Calculated properties

Sc<sub>2</sub>HfN<sub>2</sub> (space group R-3m), (01-18) surface by DFT (r2SCAN) => surface energy 1.52 J/m²
SrAg<sub>2</sub>Se<sub>2</sub> (space group P-3m1), (10-11) surface by DFT (r2SCAN) => surface energy 0.30 J/m²
Sr<sub>2</sub>Pt<sub>3</sub>In<sub>4</sub> (space group P-62m), (20-21) surface by DFT (r2SCAN) => surface energy 0.88 J/m²
V3AlC2 (space group P63/mmc), (20-21) surface by DFT (r2SCAN) => surface energy 2.34 J/m²
Th<sub>2</sub>Cu<sub>2</sub>Sn (space group Cmmm), (061) surface by DFT (r2SCAN) => surface energy 1.26 J/m²
Tm<sub>2</sub>Ir<sub>2</sub>Cu (space group Immm), (011) surface by DFT (r2SCAN) => surface energy 1.71 J/m²
MgZnSeS (space group R3m), (11-20) surface by DFT (r2SCAN) => surface energy 0.55 J/m²
Zr6Ni2N (space group C2/m), (10-1) surface, no spin by DFT (r2SCAN) => surface energy 1.86 J/m²
Ta<sub>2</sub>ZnGa<sub>5</sub> (space group P-4m2), (111) surface by DFT (r2SCAN) => surface energy 1.58 J/m²
Hf<sub>2</sub>N (dihafnium nitride) (space group P4<sub>2</sub>/mnm), (210) surface by r2SCAN+rVV10 => surface energy 2.45 J/m²
V<sub>4</sub>Al<sub>2</sub>CN (space group P-3m1), (01-11) surface by DFT (r2SCAN) => surface energy 2.35 J/m²
Ti<sub>4</sub>CO (space group Imma), (110) surface by DFT (r2SCAN) => surface energy 1.75 J/m²
Cu<sub>4</sub>TiTe<sub>4</sub> (space group I-42m), (105) surface by DFT (r2SCAN) => surface energy 0.50 J/m²
Bi2ZrO5 (space group Pnma), (001) surface by DFT (r2SCAN) => surface energy 0.65 J/m²
Ti<sub>3</sub>ON (space group C2/m), (131) surface by DFT (r2SCAN) => surface energy 1.58 J/m²
YWN<sub>3</sub> (space group C2/c), (22-1) surface by DFT (r2SCAN) (remark: perhaps lowered by a distortion) => surface energy 1.31 J/m²
KNaGeO3 (space group Pna21), (110) surface by DFT (r2SCAN) => surface energy 0.64 J/m²
YNiAl<sub>5</sub> (space group P4/mmm), (112) surface, treated as non-magnetic by DFT (r2SCAN) => surface energy 1.31 J/m²
Rh<sub>2</sub>Pd<sub>3</sub> (space group R-3m), (0001) surface by DFT (r2SCAN) => surface energy 1.46 J/m²
ZrSi<sub>2</sub>O<sub>6</sub> (space group C2/c), (11-1) surface by DFT (r2SCAN) => surface energy 1.00 J/m²
Ca<sub>3</sub>MgO<sub>4</sub> (space group Pm-3m), (210) surface by DFT (r2SCAN) => surface energy 1.16 J/m²
Ge7Si (space group P-43m), (310) surface by DFT (r2SCAN) => surface energy 1.22 J/m²
Zr₂TlN MAX phase, (101̄1)-oriented surface by DFT (r2SCAN) => surface energy 1.46 J/m²
Zr<sub>4</sub>NbGa<sub>3</sub> (space group I4/mcm), (001) surface by DFT (r2SCAN) => surface energy 1.89 J/m²